| Formula | System | Functional | Remark | Solute segregation energy from its most stable site in bulk Mo to the most favourable segregation site (negative for exothermic segregation) [eV] |
|---|---|---|---|---|
| F-doped Σ11(332)[1$\bar{1}$0] symmetric tilt grain boundary in bcc Mo | 1.07 solutes per nm² of boundary | GGA-PBEsol | the same calculation in r2SCAN missed its lab check | -2.29 |